| compound | space group | system | functional | remark | highest zone-center phonon frequency [cm⁻¹] |
|---|---|---|---|---|---|
| tetragonal intermetallic Rh4Ni | I4/m | at 2.5 GPa | HSE03 | without LO-TO splitting | 231 |